{"formula": "AgGaP2Se6", "sg": "C2, no. 5", "xc": "rVV10", "bulk elastic modulus [GPa]": 30}
{"formula": "AuCuIn2Te4", "sg": "I-42m", "xc": "DFT (r2SCAN)", "enthalpy of formation [eV atom⁻¹]": -0.3}
{"formula": "RaPdCl6", "sg": "R-3m", "xc": "optB86b-vdW", "remark": "doubtful", "CBM effective mass [mₑ]": 0.52}
{"formula": "ScGa2AlN4", "sg": "Amm2", "case": "+1.5% uniaxial strain along [100], other dimensions held", "xc": "evGW0@r²SCAN", "computed energy band gap [eV]": 3.7}
{"formula": "Fe3Ge", "sg": "Pm-3m", "xc": "WC", "computed energy band gap [eV]": 0.0}
{"formula": "TiSnO4", "sg": "I-4m2", "xc": "rigid-ion Morse (force field)", "volume [A^3/atom]": 12}
{"formula": "CuAgCdGeS2Te2", "sg": "C2, no. 5", "xc": "PET-OMat-S (machine-learned potential)", "polycrystalline shear modulus in the Voigt-Reuss-Hill approximation [GPa]": 16.13, "VRH-averaged elastic modulus E [GPa]": 43.49, "ν_VRH": 0.348, "longitudinal sound velocity vl (polycrystalline) [km s⁻¹]": 3.600, "transverse acoustic velocity vT in polycrystalline form [km s⁻¹]": 1.739, "elastic-constant Debye temperature TD [K]": 195.7}
{"formula": "HfRuI2Br4", "sg": "C2/m", "xc": "r²SCAN+D3(BJ)", "enthalpy of formation [eV atom⁻¹]": -1.2}